At the r2SCAN level, the (210) surface of orthorhombic TiNiSi (Pnma) (no spin) shows a surface energy σ of 2.2 J/m^2.

According to r2SCAN, V<sub>3</sub>Te<sub>2</sub> (I4/mmm, No. 139) has an E<sub>form</sub> of -0.3 eV/atom.

According to r2SCAN, NiHf<sub>2</sub>Ge<sub>2</sub> (C2/m, No. 12) has a D<sub>calc</sub> of 11.40 g/cm^3, a ΔE vs. competing phases of 24 meV atom⁻¹, an E<sub>coh</sub> of 5.76 eV/atom and a DOS at the Fermi level of 0.52 per eV per atom.

According to r2SCAN+rVV10, ZrAg<sub>2</sub>Rb<sub>2</sub>S<sub>4</sub> (C222, No. 21) has a volume of 27 A^3/atom.